First-principles data

BiNbO₆Pb₂ in Amm2, -1% (010) biaxial strain by MACE-MPA-0 (machine-learned potential) => strain energy per atom 0.937 meV atom⁻¹, average in-plane stress (tensile positive) -0.867 GPa
Co₄NbTa in P-6m2 by SevenNet-0 (machine-learned potential) => E_form -0.22 eV atom⁻¹
BaCdVO4 in I4mm by CHGNet 0.3.0 (machine-learned potential) (remark: without LO-TO splitting) => highest optical phonon frequency at Γ 679 cm^-1
wurtz-stannite CdLi₂S₄Sn, +3.6% (001) biaxial strain, out-of-plane dimension fixed by PBEsol => static dielectric constant 8.5
GeMoSi₃Ti₃ in Pm, ε_[100] = -2%, uniaxial by PBEsol (remark: doubtful: it relaxed to a cell whose proportions differ from the given one's by over 8%) => volume per atom 14.3 Å³/atom
AlGaIn₂O₆ in R3, +1.5% (11-20) biaxial strain, out-of-plane dimension fixed by PBEsol => mean distance to the closest neighbouring atom 1.994 Å, distance from aluminum to the closest atom in its first coordination shell 1.941 Å, longest Al–neighbour distance in the first coordination sphere 1.991 Å
BaCaO₆Sn₂ in P4/mmm by r2SCAN => volume per atom 13.6 Å³/atom
Ni4In7Sb in R3m, +2.4% biaxial strain in the (0001) plane by CHGNet 0.3.0 (machine-learned potential) => strain energy per atom 3.163 meV atom⁻¹, average in-plane stress (tensile positive) 1.105 GPa